compound & symmetry & functional & bulk elastic modulus [GPa] \\
\hline
Ta4SiC2Sb & P-6m2 & SevenNet-l3i5 (machine-learned potential) & 178 \\